DFT results

HSE06 run on CoNi₂Pd₃ [R32] finished: volume = 13.9 Å^3/atom